DFT results

Sn3GeHf2N8 (Pm); DFT-PBE; mean distance from Hf to its 4 nearest neighbours: 2.033 Å
HfZr5N6O3 (Cm); DFT-PBEsol; mean distance from Hf to its 4 nearest neighbours: 2.127 Å; mean distance from Zr to its 4 nearest neighbours: 2.140 Å
HfSi2N4 (Pm); DFT-PBE; mean distance from Hf to its 4 nearest neighbours: 2.016 Å
GeHf2N4 (P2_1/m); DFT-PBEsol; mean distance from Hf to its 4 nearest neighbours: 2.052 Å
Ge4HfSn2SiO16 (P1); DFT-PBEsol; mean distance from Hf to its 4 nearest neighbours: 1.943 Å